α-GaN, Ca–Sc defect pair (Ca_Ga–Sc_Ga), charge 0, spin 1/2, about C1 symmetry, nucleus: Ga with 4 N at 1.92 to 1.96 Å, 1.96 Å from the atom with the most spin, the lower in isotropic coupling's size of 2 such; DD-PBE0 on HSE06 geometries; ⁶⁹Ga quadrupolar coupling constant CQ: 21.2 MHz; Voronoi spin population of the atom: -0.007 electrons